Computed values

| Formula | Case | Functional | Remark | Result |
|---|---|---|---|---|
| a-InGaZnO (In:Ga:Zn = 4:1:1) | O atom (bonded to 2 In and 1 Ga; to 2 In, 1 Ga and 1 Zn without the defect; 2.47 Å from the defect) at an O vacancy holding two H (charge +2; as one H on metal and a hydroxyl; the missing O was bonded to 3 In and 1 Ga; nearest metals In at 2.2 Å, In at 2.2 Å, In at 2.3 Å, Ga at 2.4 Å and In at 3.1 Å) | HSE06 on r²SCAN geometries | such values missed their lab check; a learned potential made the glass | quadrupole coupling C_Q of ¹⁷O 5.06 MHz |
| a-InGaZnO (In:Ga:Zn = 2:1:3) | In atom (bonded to 5 O; 3.78 Å from the defect) at an O vacancy (charge 0; the missing O was bonded to 2 In and 1 Zn; nearest metals Zn at 1.7 Å, In at 1.9 Å, In at 2.1 Å, In at 3.3 Å and Zn at 3.5 Å) | DFT-r2SCAN | not checked against measurements; a learned potential made the glass; it may ionize in a larger cell; with the core hole its sign may differ | initial-state In 1s binding-energy shift (relative to its element's mean in the defect-free film) -0.09 eV; initial-state In 1s binding-energy shift (relative to the same atom without the defect) 0.05 eV |
| tetragonal barium titanate | Ga-on-Ti substitution ($\mathrm{Ga_{Ti}}$) | DFT-r2SCAN | the perfect host is probably unstable at 0 K | unpaired electrons (charge +1) 0.0; unpaired electrons (charge 0) 1; unpaired electrons (charge -1) 0.0 |
| free pair of neutral aluminum and niobium atoms | most stable electronic state found within the spin-unrestricted approach | scalar-relativistic r²SCAN | - | net number of unpaired spins (0.5 Å apart) 2; net number of unpaired spins (0.6 Å apart) 2; net number of unpaired spins (0.7 Å apart) 2; net number of unpaired spins (0.8 Å apart) 2; net number of unpaired spins (0.9 Å apart) 2; net number of unpaired spins (1 Å apart) 2 |
| SbHF + F⁻ channel of DEA to gaseous SbHF$_{2}$ | - | CCSD(T)//ωB97X-D3(BJ) | not checked against measurements | thermochemical threshold energy at 0 K 1.36 eV |
| aminated monoclinic HfO$_{2}$(001) (bridging NH$_{2}$: 3.8 nm⁻², bridging OH: 3.8 nm⁻²) | surface O atom (bonded to 2 Hf, and to Hf of the adsorbate; 0.4 Å below the adsorbate-free surface's top heavy atom) beside the adsorbed product of the step N-H* + HfCl4 → N-HfCl3* + HCl, areal coverage of 0.95 per square nanometer | r²SCAN+rVV10 | the surface is metastable, as it has a lower form; the product may have lower forms | shortest bond length O-Hf 2.06 Å; longest bond length O-Hf 2.11 Å; bond length O-Hf (to the adsorbate) 2.10 Å |
| corundum (alumina) | Rh-on-Al substitution ($\mathrm{Rh_{Al}}$), spin magnetic moments of 0 and 1 μB in charge states 0 and -1, respectively | DFT-HSE06 | such values missed their lab check | relaxation energy (charge 0, from the geometry of charge -1) 1.55 eV; Huang Rhys factor (charge 0, from the geometry of charge -1) 21; effective phonon energy (charge 0, along the 0/-1 configuration coordinate) 68 meV; relaxation energy (charge -1, from the geometry of charge 0) 1.61 eV; Huang Rhys factor (charge -1, from the geometry of charge 0) 23; effective phonon energy (charge -1, along the 0/-1 configuration coordinate) 63 meV |
| gas-phase reaction P(iPr)3 → P(iPr)2 + iPr | - | PBE0-D3(BJ) | - | bond dissociation enthalpy at 298 K 260.1 kJ/mol; reaction entropy at 298 K and 1 bar 211 J/(mol K) |
| gas-phase dissociative ionization e⁻ + MoO2Cl(OMe) → MoO2Cl + OCH3⁺ (rearranged) + 2 e⁻ | - | PBE0-D3(BJ)//ωB97X-D3(BJ) | not checked against measurements | thermochemical threshold energy at 0 K 11.42 eV |
| amorphous indium-gallium oxide (1:2 In:Ga) | O vacancy (charge +1; the missing O was bonded to 1 In and 2 Ga; nearest metals Ga at 1.8 Å, Ga at 1.9 Å, In at 2.0 Å, Ga at 3.0 Å and Ga at 3.3 Å) | DFT-HSE06 | not checked against measurements; a learned potential made the glass | energy relative to the mean of the two neighbouring charge states (positive if this form is never stable) 0.63 eV |
| fcc nickel | substitutional Zn impurity ($\mathrm{Zn_{Ni}}$) | RPBE | this method missed its lab check | change in formation energy at a hydrostatic volume change of -1.5% 37 meV; change in formation energy at a hydrostatic volume change of +1.5% -37 meV; change in formation energy at -2% biaxial strain in the (111) plane 72 meV; change in formation energy at +2% biaxial strain in the (111) plane -69 meV; change in formation energy at -1% strain under uniaxial stress along [100] 7 meV; change in formation energy at +1% strain under uniaxial stress along [100] -7 meV |
| gas-phase reaction Hf(CH3)2Cp2 + SiF(OSiH3)3 → Hf(CH3)Cp2F + Si(CH3)(OSiH3)3 | second reactant: a molecular model of a fluoride; surface modeled: silica | r²SCAN-D4//ωB97X-D3(BJ) | not checked against measurements | reaction enthalpy at 298 K -76.6 kJ/mol |